DFT results

r²SCAN gives molecular O2 at an interstitial site in a-Ga-Zn-O (Ga:Zn atomic ratio 1:2) (remark: a learned potential made the glass; not checked against measurements, and a related check on crystals missed) a site-to-site standard deviation of the effective correlation energy U at void-adjacent sites of 0.24 eV.

r²SCAN gives an interstitial O2 molecule in amorphous In-Ga oxide (In:Ga = 3:1) (remark: a learned potential made the glass; not checked against measurements, and a related check on crystals missed) a site-to-site standard deviation of the effective correlation energy U at void-adjacent sites of 0.22 eV.